Q: What does HISS give for interstitial-type O defect near the interface of a monoclinic HfO2(001) layer on non-crystalline SiO2 (within monoclinic HfO2 at a distance of 0.1 Å from interface 1, attached to 1 O and 2 Si in charge states +2 and -2, respectively) (remark: one site in one model; includes a wider rearrangement of the stack; not converged with the cell's size; its depth differs with its charge; the same calculation in HSE06 missed its lab check)?
A: The Et − EV (-1/-2, m-HfO2) is 2.78 eV.